First-principles data

rutile (TiO<sub>2</sub>), point defect Y<sub>Ti</sub>, charge 0, spin 1/2, about C1 symmetry, nucleus: O with 3 Ti at 1.92 to 2.05 Å, 2.75 Å from the atom with the most spin by hybrid DFT (HSE06) => smallest-magnitude principal value of the ¹⁷O hyperfine tensor -0.45 MHz, ¹⁷O principal hyperfine coupling constant (middle by magnitude) -0.72 MHz, largest-magnitude principal value of the ¹⁷O hyperfine tensor -14.0 MHz, core-polarization contribution to the ¹⁷O isotropic hyperfine coupling constant 3.63 MHz